{"compound": "chalcopyrite CuGaSe2", "space_group": "I-42d", "system": "+0.5% uniaxial strain along [110]", "method": "DFT-PBEsol", "lowest optical phonon at the zone centre (negative if imaginary) [cm⁻¹]": 63.19}
{"compound": "ZrGeTe", "space_group": "#129", "method": "r2SCAN+rVV10", "lowest optical phonon at the zone centre (negative if imaginary) [cm⁻¹]": 89.88}
{"compound": "HfWO4", "space_group": "P4/mmm", "method": "PET-MAD-S 1.6 (machine-learned potential)", "lowest optical phonon at the zone centre (negative if imaginary) [cm⁻¹]": -77.69}
{"compound": "GdNi3B", "space_group": "#221", "method": "MACE-MPA-0 (machine-learned potential)", "lowest optical phonon at the zone centre (negative if imaginary) [cm⁻¹]": -75.42}
{"compound": "Na2TaNbO6", "space_group": "#38", "method": "MACE-MPA-0 (machine-learned potential)", "lowest optical phonon at the zone centre (negative if imaginary) [cm⁻¹]": 60.92}
{"compound": "HfSe2 (hafnium(IV) selenide)", "space_group": "#194", "method": "DFT (LDA)", "lowest optical phonon at the zone centre (negative if imaginary) [cm⁻¹]": 19.83}
{"compound": "Na2ZnSe2", "space_group": "#72", "method": "DFT-PBEsol", "lowest optical phonon at the zone centre (negative if imaginary) [cm⁻¹]": 74.84, "mean electronic relative permittivity": 5.183, "long-wavelength refractive index (mean over directions)": 2.277}
{"compound": "BiSmCuO4", "space_group": "#107", "method": "MACE-MPA-0 (machine-learned potential)", "lowest optical phonon at the zone centre (negative if imaginary) [cm⁻¹]": 80.43}